| crystal | system | functional | conduction band minimum below the vacuum level [eV] |
|---|---|---|---|
| Sn₂NBr | 2D sheet, uniaxially strained in-plane by +1.6%, normal to a shortest lattice vector | HSE06@PBE | 4.58 |
| GaSe (gallium monoselenide) | 2D sheet, uniaxially strained in-plane by +3%, normal to a shortest lattice vector | HSE06@PBE | 3.96 |